In4GaAlP6 (Cm), -1.5% uniaxial strain along [100] by DFT-HSE06 → calculated energy gap 1.9 eV
ordered Al0.5In0.5N (P-4m2) by SCAN → calculated energy gap 1.5 eV; vs measured: Al0.5In0.5N (alloy, wurtzite, P63mc): optical gap 2.56 eV (film, sputtered on sapphire, degenerate n-type 10^20-10^21 cm-3, Burstein-Moss shifted)
Na2O4SiZn (Pc), +2.4% biaxial strain in the (001) plane by GLLB-SC → calculated energy gap 6.5 eV
KNaGeAs2 (Ima2), -1% biaxial strain in the (001) plane by WC → calculated energy gap 0.6 eV